Within r2SCAN, NbTa3P4 (Pmm2, no. 25) is found to have a cell length a of 3.325 Å, a unit cell dimension b of 3.329 Å and a c-axis length of 11.41 Å.

A niobium-on-tantalum substitution (Nb_Ta) in TaHfSe (P4/nmm, no. 129) (1 of 8 replaced) was studied in r2SCAN+D3(BJ), where its cell length a equals 3.479 Å, its c-axis length equals 9.787 Å, its ⟨d_NN⟩ (dopant site, 14-fold coordination) equals 3.104 Å and its volume change per atom equals 0.112 %.

Within r2SCAN+D3(BJ), Ga2S2Te (R-3m, no. 166) is found to have a cell length a of 3.644 Å, a c-axis length of 27.98 Å, a crystal density of 5.127 g cm⁻³, a mean nearest-neighbor separation of 2.483 Å and a mean spacing of neighbouring layers of 9.325 Å.

MnBiS2 (C2/m) was studied in PBEsol, where its cell length a equals 5.800 Å, its unit cell dimension b equals 3.349 Å, its c-axis length equals 8.360 Å, its crystal density equals 6.897 g cm⁻³, its mean nearest-neighbor separation equals 2.430 Å and its average bond length from Mn to its 6 closest atoms equals 2.300 Å.

Within r2SCAN, Cd2SSe (Cm, no. 8) is found to have a cell length a of 15.67 Å, a unit cell dimension b of 4.253 Å and a c-axis length of 7.361 Å.

Within r2SCAN, Ga substituting for Au (next to 9 Au and 3 Sn) in Au5Sn (R32) (1 in 20) (remark: doubtful: the k-mesh, or the interpolation on it, may be too coarse) is found to have a cell length a of 5.177 Å and a c-axis length of 14.26 Å.

Within PBEsol, an aluminum-on-iridium substitution (Al_Ir) (site 2 of 2) in IrPu2 (P31m, no. 157) (1 of 9 replaced) is found to have a cell length a of 7.412 Å, a c-axis length of 4.229 Å, a ⟨d_NN⟩ (dopant site, 9-fold coordination) of 2.992 Å and a volume change per atom of 0.869 %.

Within r2SCAN, SnPb3SeTe3 (Pmm2, no. 25) is found to have a cell length a of 4.514 Å, a unit cell dimension b of 6.431 Å and a c-axis length of 9.211 Å.